Calculated properties

compound	symmetry	method	G-modulus [GPa]	Young's modulus [GPa]
Lu2Zr2O7	Amm2	r2SCAN	78	206
Cu<sub>2</sub>K<sub>3</sub>O<sub>5</sub>	Cmmm	r²SCAN+U	16	41
Ag2ZnSnS4	I-42m	r2SCAN	18	49
CoPd5Si3	Amm2	PBEsol	56	154